Computed values

Calculations on the (H_i–Zn_Ga) defect complex in monoclinic GaInO4Zn (P2/m, No. 10) (row-ordered Ga/Zn, q = +1, S = 1/2, approximately C1 symmetry) with HSE06 hybrid DFT yield a net spin magnetization summed over all Ga sites of -0.01 electrons, a net spin magnetization summed over all H sites of 0.00 electrons, a net spin magnetization summed over all In sites of -0.01 electrons, a net spin magnetization summed over all O sites of 1.00 electrons and a net spin magnetization summed over all Zn sites of 0.02 electrons.
Calculations on Si on Ga's site next to a vacancy of Ga in wurtzite GaN (P63mc) (charge +1, spin 3/2, about C1 symmetry) with DD-PBE0 on HSE06 geometries (remark: a state with opposed spins is lower; the ground state is unsure) yield a net spin magnetization summed over all Ga sites of -0.03 electrons, a net spin magnetization summed over all N sites of 3.03 electrons and a net spin magnetization summed over all Si sites of 0.00 electrons.